Computed values

According to HSE12s, F on the O site (3-fold site) in Sr2ScZrO6 (C2/m) (1 in 18) has a N(E) within ~0.4 eV of E_F of 0.549 states/eV per atom. At the MACE-MPA-0 (machine-learned potential) level, CoNiAs (Pnma) shows a wavenumber of the lowest-lying optical phonon at the Brillouin zone centre (negative if imaginary) of 71.09 cm-1. According to r2SCAN+rVV10, Sb substituting for S (next to 1 Li) in Li2ThTl2S4 (C2/m) (1 in 16) has a calculated max. energy gap near E_F of 1.009 eV and a calculated HOMO-LUMO energy gap ΔE_HL of 0.245 eV. According to r2SCAN+D4, neutral Cu at an interstitial site in Ga2AlBAs4 (Cm) (48-atom cell, from the pure elements) has a defect formation energy of 1.98 eV. According to PET-OMAD-S (machine-learned potential), a neutral Sc antisite on the Zr site in ScZrS (P4/nmm) (24-atom cell, from the pure elements) has a defect formation energy of -0.09 eV. At the HSE06 level, ScRu2As2 (Fmmm) shows a calculated band-gap energy of 0.00 eV. According to vdW-DF-cx, neutral Li at an interstitial site in TaMo2Si2C5 (P3m1) (40-atom cell) has a N(E) within ~0.4 eV of E_F of 0.463 states/eV per atom. According to PBEsol+U, the (010) surface of Y6NiBr10 (P-1) (8.1 Å film) has an E_vac − E_VBM of 3.93 eV. According to AM05, a neutral Si antisite on the Ni site in Nb2Ni3Si (R-3m) (24-atom cell) has a N(E) within ~0.4 eV of E_F of 1.069 states/eV per atom. According to HSE06, trirutile-type nickel tantalate has an a-axis length of 4.730 Å, a length of lattice vector c of 9.101 Å, a calculated density of 8.426 g/cm³, an average nearest-neighbor distance of 1.984 Å and a shortest nearest-neighbor distance of 1.966 Å. Experimentally, it has a = 4.7, c = 9.1 Å (trirutile). According to r2SCAN-L, Sb on the Pt site in PtTeCl2 (P2_1/m) (1 in 8) has a total magnetic moment per cell of 1 μ_B and a maximum local spin moment of 0.150 μ_B. At the TASK level, ordered In0.6Ga0.4P (Imm2) shows an electron effective mass m* of 0.14 m_0. At the r2SCAN level, a (101) slab of CaLa2Cu2O6 (I4/mmm) (11.1 Å film) shows an average nearest-neighbor distance of 2.102 Å, a slab thickness between the outermost nuclei of 10.66 Å and a shortest nearest-neighbor distance of 1.879 Å. According to PBEsol, the (100) surface of Hf5C4N (C2/m) (4.7 Å film) has an E_surf of 4.44 J/m^2. At the r2SCAN level, Rb2NaLaF6 (I4/m) shows an electron effective mass m* of 0.52 m_0. At the r2SCAN+SOC level, the neutral In vacancy (5-fold site) in RbIn4 (I4/mmm) (25-atom cell, In-rich) (remark: doubtful: it includes the strain energy of another functional's geometry) shows a defect formation energy of 1.28 eV.